| Formula | Space group | Theory | Remark | top zone-centre optical mode [cm^-1] |
|---|---|---|---|---|
| Sr2Co(BO3)2 | C2/m, monoclinic | r²SCAN+U | without LO-TO splitting | 1257 |
| SrSn3S4 | Pm, monoclinic | r²SCAN+rVV10 | without LO-TO splitting | 306 |